## tetragonal Cd5Te4S [No. 82]
HSE06 results
calculated band gap: 1.5 eV